{"formula": "aluminum arsenide (AlAs)", "case": "(110) surface, 8.0 Å film", "xc": "r2SCAN meta-GGA", "mean nearest-neighbour distance [angstrom]": 2.429, "slab thickness between the outermost nuclei [angstrom]": 6.476, "separation of the closest pair of atoms [angstrom]": 2.419}
{"formula": "anti-B-sesquioxide-type magnesium nitride(001) slab", "case": "10.6 Å film", "xc": "r2SCAN meta-GGA", "mean nearest-neighbour distance [angstrom]": 2.031, "slab thickness between the outermost nuclei [angstrom]": 9.793, "separation of the closest pair of atoms [angstrom]": 1.942}
{"formula": "Hf2ZrSe4Te2", "sg": "Cm", "case": "sheet, 2 layers", "xc": "HSE06+D3", "mean nearest-neighbour distance [angstrom]": 2.705, "vertical distance between the top and bottom atoms [angstrom]": 9.951, "average spacing between adjacent layers [angstrom]": 6.577}
{"formula": "Mg₂NiGa₃", "case": "slab cut parallel to the (010) plane, about 8 Å thick (on the ordered crystal's own axes), with Li for the outermost Mg", "xc": "DFT (PBEsol)", "mean nearest-neighbour distance [angstrom]": 2.538, "vertical distance between the top and bottom atoms [angstrom]": 6.971, "substituent–host NN distance in the slab [angstrom]": 2.886}
{"formula": "MgPd2Sb", "sg": "Fm-3m", "case": "(110) surface, 11.4 Å film", "xc": "r2SCAN meta-GGA", "mean nearest-neighbour distance [angstrom]": 2.734, "slab thickness between the outermost nuclei [angstrom]": 9.455, "separation of the closest pair of atoms [angstrom]": 2.658}
{"formula": "HfPdSb", "sg": "Pnma", "case": "(010) surface, 10.9 Å film", "xc": "r2SCAN meta-GGA", "mean nearest-neighbour distance [angstrom]": 2.711, "slab thickness between the outermost nuclei [angstrom]": 9.546, "separation of the closest pair of atoms [angstrom]": 2.607}
{"formula": "Zr₃CoNi₂Al₃", "case": "slab cut parallel to the (10-10) plane, about 12 Å thick (on the ordered crystal's own axes), with Pd for the outermost Ni", "xc": "DFT (PBEsol)", "mean nearest-neighbour distance [angstrom]": 2.525, "vertical distance between the top and bottom atoms [angstrom]": 10.33, "substituent–host NN distance in the slab [angstrom]": 2.569}
{"formula": "YNi₆Ge₆(10-11) slab", "sg": "#191", "case": "7.7 Å film", "xc": "r2SCAN meta-GGA", "mean nearest-neighbour distance [angstrom]": 2.430, "slab thickness between the outermost nuclei [angstrom]": 6.435, "separation of the closest pair of atoms [angstrom]": 2.339}
{"formula": "Ti3WCo2", "sg": "P4/mmm", "case": "(110) surface, 8.6 Å film", "xc": "r2SCAN meta-GGA", "mean nearest-neighbour distance [angstrom]": 2.495, "slab thickness between the outermost nuclei [angstrom]": 6.571, "separation of the closest pair of atoms [angstrom]": 2.368}
{"formula": "WMn₂Ga(110) slab", "sg": "#225", "case": "6.2 Å film", "xc": "DFT (PBEsol)", "mean nearest-neighbour distance [angstrom]": 2.491, "slab thickness between the outermost nuclei [angstrom]": 4.591, "separation of the closest pair of atoms [angstrom]": 2.465}
{"formula": "MnCo₃Ga₄(110) slab", "sg": "#123", "case": "3.9 Å film", "xc": "DFT (PBEsol)", "mean nearest-neighbour distance [angstrom]": 2.469, "slab thickness between the outermost nuclei [angstrom]": 2.504, "separation of the closest pair of atoms [angstrom]": 2.430}
{"formula": "Hf₄AuZnN₂(11-20) slab", "sg": "#187", "case": "8.0 Å film", "xc": "r2SCAN meta-GGA", "mean nearest-neighbour distance [angstrom]": 2.280, "slab thickness between the outermost nuclei [angstrom]": 6.859, "separation of the closest pair of atoms [angstrom]": 2.083}
{"formula": "Y₄Zr₃O₁₂(10-11) slab", "sg": "#148", "case": "9.6 Å film", "xc": "HSE06 hybrid DFT", "mean nearest-neighbour distance [angstrom]": 2.062, "slab thickness between the outermost nuclei [angstrom]": 9.199, "separation of the closest pair of atoms [angstrom]": 1.928}
{"formula": "YPd5Al2", "sg": "I4/mmm", "case": "(100) surface, 6.1 Å film", "xc": "r2SCAN meta-GGA", "mean nearest-neighbour distance [angstrom]": 2.599, "slab thickness between the outermost nuclei [angstrom]": 4.269, "separation of the closest pair of atoms [angstrom]": 2.478}
{"formula": "MgPb₄S₄Se(100) slab", "sg": "#44", "case": "4.1 Å film", "xc": "r2SCAN meta-GGA", "mean nearest-neighbour distance [angstrom]": 2.614, "slab thickness between the outermost nuclei [angstrom]": 2.760, "separation of the closest pair of atoms [angstrom]": 2.371}
{"formula": "Mn₂ZrWO₈(010) slab", "sg": "#65", "case": "10.5 Å film", "xc": "HSE06 hybrid DFT", "remark": "not the ground state", "mean nearest-neighbour distance [angstrom]": 1.914, "slab thickness between the outermost nuclei [angstrom]": 9.561, "separation of the closest pair of atoms [angstrom]": 1.798}
{"formula": "TaNi₃(0001) slab", "sg": "#166", "case": "12.8 Å film", "xc": "r2SCAN meta-GGA", "mean nearest-neighbour distance [angstrom]": 2.510, "slab thickness between the outermost nuclei [angstrom]": 10.61, "separation of the closest pair of atoms [angstrom]": 2.485}
{"formula": "Ti₅ZnSb₂(100) slab", "sg": "#140", "case": "10.4 Å film", "xc": "r2SCAN meta-GGA", "mean nearest-neighbour distance [angstrom]": 2.670, "slab thickness between the outermost nuclei [angstrom]": 8.966, "separation of the closest pair of atoms [angstrom]": 2.585}
{"formula": "CoNi₂Te₂(010) slab", "sg": "#72", "case": "10.4 Å film", "xc": "r2SCAN meta-GGA", "mean nearest-neighbour distance [angstrom]": 2.482, "slab thickness between the outermost nuclei [angstrom]": 8.399, "separation of the closest pair of atoms [angstrom]": 2.461}
{"formula": "PtNi₄Cu₄(110) slab", "sg": "#139", "case": "10.7 Å film", "xc": "DFT (PBEsol)", "mean nearest-neighbour distance [angstrom]": 2.470, "slab thickness between the outermost nuclei [angstrom]": 8.922, "separation of the closest pair of atoms [angstrom]": 2.457}
{"formula": "SnGeO4", "sg": "C2/m", "case": "(001) surface, 14.8 Å film", "xc": "HSE06 hybrid DFT", "mean nearest-neighbour distance [angstrom]": 1.912, "slab thickness between the outermost nuclei [angstrom]": 14.20, "separation of the closest pair of atoms [angstrom]": 1.830}
{"formula": "Sr₂FeTaO₆(010) slab", "sg": "#14", "case": "8.4 Å film", "xc": "HSE06 hybrid DFT", "remark": "not the ground state", "mean nearest-neighbour distance [angstrom]": 2.021, "slab thickness between the outermost nuclei [angstrom]": 7.623, "separation of the closest pair of atoms [angstrom]": 1.774}
{"formula": "Cu₆Al(10-11) slab", "sg": "#166", "case": "11.2 Å film", "xc": "r2SCAN meta-GGA", "mean nearest-neighbour distance [angstrom]": 2.477, "slab thickness between the outermost nuclei [angstrom]": 10.36, "separation of the closest pair of atoms [angstrom]": 2.440}
{"formula": "disodium cyanamide (Na₂CN₂)", "sg": "#12", "case": "(010) surface, 14.8 Å film", "xc": "HSE06 hybrid DFT", "mean nearest-neighbour distance [angstrom]": 1.693, "slab thickness between the outermost nuclei [angstrom]": 12.51, "separation of the closest pair of atoms [angstrom]": 1.229}
{"formula": "CeRuSn(010) slab", "sg": "#12", "case": "7.1 Å film", "xc": "r2SCAN meta-GGA", "mean nearest-neighbour distance [angstrom]": 2.370, "slab thickness between the outermost nuclei [angstrom]": 5.038, "separation of the closest pair of atoms [angstrom]": 2.167}
{"formula": "SrRuPF(100) slab", "sg": "#129", "case": "10.0 Å film", "xc": "r2SCAN meta-GGA", "mean nearest-neighbour distance [angstrom]": 2.350, "slab thickness between the outermost nuclei [angstrom]": 8.213, "separation of the closest pair of atoms [angstrom]": 2.254}
{"formula": "SrMgZn₂Ge₂(11-20) slab", "sg": "#164", "case": "10.7 Å film", "xc": "r2SCAN meta-GGA", "mean nearest-neighbour distance [angstrom]": 2.672, "slab thickness between the outermost nuclei [angstrom]": 8.913, "separation of the closest pair of atoms [angstrom]": 2.474}
{"formula": "Ni4AgAl5", "sg": "P4/mmm", "case": "(110) surface, 8.1 Å film", "xc": "r2SCAN meta-GGA", "mean nearest-neighbour distance [angstrom]": 2.460, "slab thickness between the outermost nuclei [angstrom]": 6.272, "separation of the closest pair of atoms [angstrom]": 2.367}
{"formula": "BiSb3Se6", "sg": "P21/m", "case": "(100) surface, 11.4 Å film", "xc": "HSE06 hybrid DFT", "mean nearest-neighbour distance [angstrom]": 2.665, "slab thickness between the outermost nuclei [angstrom]": 9.384, "separation of the closest pair of atoms [angstrom]": 2.532}
{"formula": "Rh3Cu", "sg": "R-3m", "case": "(10-10) surface, 7.7 Å film", "xc": "r2SCAN meta-GGA", "mean nearest-neighbour distance [angstrom]": 2.562, "slab thickness between the outermost nuclei [angstrom]": 6.854, "separation of the closest pair of atoms [angstrom]": 2.475}
{"formula": "Pt₂Ni₃Sn₄(11-20) slab", "sg": "#156", "case": "4.2 Å film", "xc": "r2SCAN meta-GGA", "mean nearest-neighbour distance [angstrom]": 2.523, "slab thickness between the outermost nuclei [angstrom]": 2.866, "separation of the closest pair of atoms [angstrom]": 2.445}
{"formula": "YFeB(100) slab", "sg": "#129", "case": "3.5 Å film", "xc": "DFT (PBEsol)", "mean nearest-neighbour distance [angstrom]": 2.173, "slab thickness between the outermost nuclei [angstrom]": 1.876, "separation of the closest pair of atoms [angstrom]": 1.930}